Calculations on Y2NiRuGa4 (#38) with r2SCAN yield an unscreened Drude plasma energy of 3.59 eV, a smallest principal value of unscreened ħω_p of 2.57 eV, a lowest volume plasmon energy Ep of 14.51 eV, a solar absorptance of an opaque sample of 43 %, a daylight transmittance of a 10 nm film of 27 % and a bandwidth of hyperbolic dispersion of 0.00 eV.